Calculated properties

monoclinic ordered Hf0.5Zr0.5O2 in P2_1/c, no. 14 | r²SCAN | energy relative to the I41/a structure 11.11 meV/atom
tetragonal zircon bismuth vanadium tetraoxide in I4_1/amd, no. 141 | GGA-PBE | energy relative to the I41/a structure -22.33 meV/atom
orthorhombic CaNi2O4 in Cmcm, no. 63 | PET-OMat-S (machine-learned potential) | energy relative to the I41/a structure -20.90 meV/atom
TiNbO4 in Cmmm | SevenNet-0 (machine-learned potential) | energy relative to the I41/a structure -66.68 meV/atom